First-principles data

* 4H-SiC:B (P63mc, 1.56% of Si sites, [B] = 7.6×10²⁰ cm⁻³), periodic array of neutral dopants, site beside 4 C (hexagonal), at the undoped r2SCAN lattice, site symmetry 3m, no spin-orbit coupling: HSE06 on r²SCAN geometries (remark: this method missed its lab check; another form is close in energy, and other methods may prefer it) calculated change in the band gap (undoped host with as many holes in jellium) -0.021 eV, optical effective mass (undoped host with as many holes in jellium) 1.02 m_e, unscreened plasma energy (undoped host with as many holes in jellium) 1.01 eV
* heavily silicon-doped β-Ga₂O₃ (C2/m) with dopants occupying 8.33% of the gallium sites (3.2×10²¹ atoms/cm³), periodic array of neutral dopants, site beside 4 O, at the undoped r2SCAN lattice, no spin-orbit coupling: r2SCAN (remark: the same calculation in HSE06 missed its lab check) calculated change in the band gap (undoped host with as many electrons in jellium) -0.043 eV, rise of the absorption edge (undoped host with as many electrons in jellium) 1.880 eV, optical effective mass (undoped host with as many electrons in jellium) 0.591 m_e, unscreened plasma energy (undoped host with as many electrons in jellium) 2.72 eV
* SiGe (F-43m) with Tl on 6.25% of the Ge sites (1.5×10²¹ cm⁻³), ordered alloy, periodic array of neutral dopants, at the undoped r2SCAN lattice, no spin-orbit coupling: HSE06 on r²SCAN geometries (remark: this method missed its lab check) calculated change in the band gap (undoped host with as many holes in jellium) 0.002 eV, optical effective mass (undoped host with as many holes in jellium) 0.348 m_e, unscreened plasma energy (undoped host with as many holes in jellium) 2.41 eV